Calculated properties

Compound & Symmetry & System & Method & Remark & Height of the crossing point above the initial-state minimum in the configuration coordinate diagram, hole capture at q = +1 [eV] \\
\hline
InGaZnO4 & P2/m & Sb on Ga's site, with its cations ordered, net spin 0 μB at charge +2 and 1 μB at charge +1 & HISS & one charge is never the lowest (negative U); such barriers missed their lab check, and real ones can be far lower & 0.58 \\